First-principles data

Calculations on Ba$_3$Sb$_2$ in R$\bar{3}$c, rhombohedral with r2SCAN+rVV10 yield an electron mass (in the ab plane) of 0.34 m_e and an electron mass (along c) of 0.21 m_e.

Calculations on GdFe$_2$Ge$_2$ in I4/mmm, tetragonal with DFT-r2SCAN yield a mean Bader basin volume (Gd) of 17.2 Å³, a mean Bader basin volume (Fe) of 13.7 Å³ and a mean Bader basin volume (Ge) of 19.9 Å³.